Calculated properties

Within PBEsol on HSE06 geometries, In on Hf's site next to Nb on Hf's site in monoclinic HfO2 in P21/c (charge -1, spin 1/2, about C1 symmetry, nucleus: Nb with 7 O at 1.94 to 2.27 Å, part of the defect and with the most spin) (remark: transition-metal guests' couplings missed their lab check; the orbital term is left out, and may be large) is found to have an axial ⁹³Nb hyperfine coupling b (A∥ = a + 2b) of 99.4 MHz.